{"compound": "rhombohedral CrI3", "method": "r2SCAN+U+rVV10", "electron effective mass for density of states calculations [m_e]": 5.8, "effective density of states in the conduction band at 300 K [per cm³]": 3.5e+20, "splitting between the lowest CB and the next like-spin CB [eV]": 0.00, "energy of the opposite-spin conduction band minimum above the CBM [eV]": 1.65, "mh* [m_e]": 1.5, "effective hole mass for density of states calculations [m_e]": 2.0}
{"compound": "KInSiF6", "space_group": "P312", "method": "HSE06 hybrid DFT", "theoretical energy gap [eV]": 5.30}
{"compound": "Na2MnNpSe4", "space_group": "P2/m", "method": "r2SCAN meta-GGA", "total magnetic moment per atom [Bohr magnetons per atom]": 0.00}
{"compound": "Na2Ra2UO2S4", "space_group": "P-1", "method": "r2SCAN shifted to the HSE06 gap", "long-wavelength index of refraction": 2.13, "optical permittivity ε_opt": 4.52, "refractive index n (λ = 589 nm)": 2.26, "Δn (long-wavelength limit)": 0.188, "Δn at 589 nm": 0.296, "direct absorption edge (α = 1 μm⁻¹) [eV]": 2.85}
{"compound": "SrGa2Cl8", "space_group": "P2/c", "method": "HSE06 hybrid DFT", "theoretical energy gap [eV]": 5.70}
{"compound": "Sc3Ru2", "space_group": "I4/mmm", "method": "r2SCAN meta-GGA", "remark": "metallic, and in good metals electrons carry most of the heat", "K/μ": 2.12, "speed of sound (longitudinal) [km s⁻¹]": 5.23, "transverse sound velocity [km s⁻¹]": 2.82, "mean sound velocity vm [km s⁻¹]": 3.14, "Debye temperature (ΘD) [K]": 355, "minimum lattice thermal conductivity κ_min [W/m-K]": 0.87}
{"compound": "C8H2O4F4·2H2O", "space_group": "P21/c", "method": "r2SCAN+rVV10", "per-atom electron population of the occupied C(2p) states": 2.2, "C 2p-band center vs. VBM (occupied states) [eV]": -5.65, "per-atom electron population of the occupied H(1s) states": 0.4, "H 1s-band center vs. VBM (occupied states) [eV]": -7.50, "per-atom electron population of the occupied O(2p) states": 4.8, "O 2p-band center vs. VBM (occupied states) [eV]": -3.83}
{"compound": "CsTa(PO4)2", "space_group": "C2/m", "method": "r2SCAN meta-GGA", "per-atom electron population of the occupied O(2p) states": 5.0, "O 2p-band center vs. VBM (occupied states) [eV]": -2.79}
{"compound": "NdMnAsO", "space_group": "P4/nmm", "method": "r2SCAN meta-GGA", "mean-field ordering temperature excluding 4f moments [K]": 1490, "paramagnetic Curie temperature θp with 4f moments omitted [K]": -2450, "magnon bandwidth W [meV]": 183, "largest spin-wave velocity [km s⁻¹]": 25}
{"compound": "Ba3Si5", "space_group": "Cmcm", "method": "r2SCAN meta-GGA", "reflectance dip wavelength [nm]": 630, "reflectance at the dip [%]": 33}
{"compound": "CrN", "space_group": "P-6m2", "method": "r2SCAN meta-GGA", "bare conduction-electron plasma energy Ep [eV]": 2.83, "ħω of the lowest plasmon [eV]": 12.63, "solar-weighted absorptance of an optically thick sample [%]": 51, "luminous transmittance of a 10 nm thick film [%]": 26, "average interband ε₂ between 800 and 2500 nm": 21}
{"compound": "LaAgSn", "space_group": "P-6m2", "method": "r2SCAN meta-GGA", "average interband ε₂ between 800 and 2500 nm": 20}
{"compound": "HfZr2Pd9", "space_group": "P4/mmm", "method": "r2SCAN meta-GGA", "ε″ (interband, 3 eV)": 21, "ε″ (interband, 5 eV)": 8.2}
{"compound": "Ni5Au", "space_group": "Cmmm", "method": "r2SCAN meta-GGA", "saturation magnetic polarisation Js [T]": 0.61, "spin polarisation P(EF) [%]": -78}
{"compound": "PaP2S6", "space_group": "P42/m", "method": "r2SCAN+rVV10", "E_above_hull [meV/atom]": 0.0, "atomisation energy per atom [eV atom⁻¹]": 4.45, "calculated density [g/cm³]": 3.49, "energy of formation including the spin-orbit interaction [eV atom⁻¹]": -0.846}
{"compound": "RbK2GdCr2O8", "space_group": "C2", "method": "r2SCAN+U", "remark": "Some of its fitted couplings may be false, so none of these values can be relied on", "Curie point [K]": 16, "mean-field ordering temperature [K]": 27, "Curie–Weiss θ [K]": 5.3, "magnon bandwidth W [meV]": 30, "stiffness constant D in the magnon dispersion E = Dq² [meV Å²]": 8.7, "exchange stiffness parameter [pJ/m]": 0.14}
{"compound": "Cr2Ti3Nb(PO4)6", "space_group": "P1", "method": "r2SCAN+U", "K/μ": 2.58, "speed of sound (longitudinal) [km s⁻¹]": 7.70, "transverse sound velocity [km s⁻¹]": 3.89, "mean sound velocity vm [km s⁻¹]": 4.36, "Debye temperature (ΘD) [K]": 557, "minimum lattice thermal conductivity κ_min [W/m-K]": 1.6}
{"compound": "Rb2BeVS4", "space_group": "Fddd", "method": "r2SCAN+rVV10", "V magnetic moment [μB]": 0.94}
{"compound": "Ra(OH)2·H2O", "space_group": "Pmc21", "method": "HSE06 hybrid DFT", "theoretical smallest valence-to-conduction band separation at the same k-point [eV]": 5.76, "theoretical fundamental gap including spin–orbit effects [eV]": 5.33, "theoretical min. direct gap (incl. SOC) [eV]": 5.59}
{"compound": "LaPd2Sn2", "space_group": "P4/nmm", "method": "r2SCAN meta-GGA", "Bader partial charge averaged over La sites [e]": 1.60, "Bader partial charge averaged over Pd sites [e]": -0.93, "Bader partial charge averaged over Sn sites [e]": 0.12}
{"compound": "Nb2Cr", "space_group": "I4/mmm", "method": "r2SCAN meta-GGA", "Vzz(Nb) [×10²¹ V/m²]": -0.06, "η of the EFG at Nb": 0.00, "magnitude of e²qQ/h at the Nb site [MHz]": 0.477, "frequency of the uppermost Nb NQR line [MHz]": 0.080, "Vzz(Cr) [×10²¹ V/m²]": 0.15, "η of the EFG at Cr": 0.00}
{"compound": "Sr3NbO6", "space_group": "P21/c", "method": "r2SCAN meta-GGA", "4d-projected local density of states at the Fermi level per eV per strontium atom": 0.032, "4d-projected local density of states at the Fermi level per eV per niobium atom": 0.013, "2p-projected local density of states at the Fermi level per eV per oxygen atom": 0.48}
{"compound": "C13H7ClN2O2", "space_group": "P-1", "method": "r2SCAN+rVV10", "per-atom electron population of the occupied N(2p) states": 3.6, "N 2p-band center vs. VBM (occupied states) [eV]": -4.64, "per-atom electron population of the occupied Cl(3p) states": 5.1, "Cl 3p-band center vs. VBM (occupied states) [eV]": -3.16}
{"compound": "ordered Cd0.2Zn0.8Se", "space_group": "I-4m2", "method": "r2SCAN+SOC", "VB split-off energy [eV]": 0.36, "spin-orbit-induced spin splitting in the valence band [meV]": 0.00, "magnitude of the conduction-band spin splitting [meV]": 0.00}